DFT results

Q: What does rVV10 give for Ga$_{4}$SeTe$_{3}$ (space group P3m1, trigonal) (remark: without LO-TO splitting)?
A: The ω$_{max}$(Γ) is 270 1/cm.